Calculated properties

Crystal	Symmetry	Method	Calculated lowest direct bandgap [eV]
ordered SrS0.8Se0.2	C2/m, #12	HSE06 hybrid DFT	3.679
Ba4GeBr4	C2/m, #12	HSE06 hybrid DFT	0.960